Calculated properties

According to HSE06, the Cd-Fe pair (CdGa–FeGa) in wurtzite gallium nitride (charge 0, spin 2, about C1 symmetry, nucleus: Ga with 4 N at 1.93 to 1.98 Å, 3.18 Å from the atom with the most spin) (remark: the isotropic part lacks core polarization) has a gallium-69 hyperfine parameter along the principal axis of weakest coupling of 10.8 MHz, a ⁶⁹Ga principal hyperfine coupling constant (second largest in magnitude) of 11.3 MHz and a gallium-69 hyperfine parameter along the principal axis of strongest coupling of 15.4 MHz.